Simulation summary

formula & space group & functional & density [g/cm³] & energy above competing phases [meV/atom] & states at Fermi level [per eV per atom] \\
\hline
Ta$_{2}$Fe & I4/mcm & DFT-PBEsol & 15.21 & -5 & 0.96 \\